First-principles data

In15NbMo8O48 [Cmm2] was studied in r2SCANh, where its volume equals 12.1 Å^3/atom.
Within DFT (r2SCAN), monoclinic ThFeGe2 [P2_1/m, no. 11] is found to have a net spin moment of 0.00 μB/atom.